DFT results

When Pd3Ga intermetallic (space group Pm-3m) is calculated with mBEEF, the cell volume per atom is 14.4 Å3/atom.
When ordered W0.5Mo0.5Rh (space group Pmmm) is calculated with rev-vdW-DF2 (remark: doubtful), the average vF is 5.807 10⁵ m/s.